When NbZrN2 in Pmmn is calculated with DFT-r2SCAN, the density is 7.734 g cm⁻³, the mean nearest-neighbour distance is 2.226 Å, the lattice constant a is 3.176 Å, the b-axis length is 4.512 Å, the c-axis length is 6.357 Å and the ⟨d⟩ from the Nb site to its 6 NNs is 2.245 Å.

We ran EAM (force field) on AlPtTa in F-43m and found that its frequency of the lowest Γ-point optical mode (negative values denote imaginary frequencies) is 120.6 cm⁻¹.